Simulation summary

CeThO4 (R-3m) by DFT-r2SCAN => shear modulus 85 GPa, Young's modulus 222 GPa
BeCd2Te4Zn (Pc) by DFT-PBEsol => magnetic moment 0.0 μB/atom
Bi17CaIrMg18Na17 (001) (P4mm) by DFT-r2SCAN (remark: on the Na side of (001), next to Ir) => barrier to splitting gaseous CH4 in r2SCAN 0.47 eV, barrier to splitting adsorbed CH4 in r2SCAN 0.56 eV, transition-state energy for splitting CH4 in r2SCAN 0.47 eV, energy of CH4's fragments side by side in r2SCAN -0.60 eV
rutile niobium(IV) oxide (110) by DFT-r2SCAN => surface energy 1.1 J/m2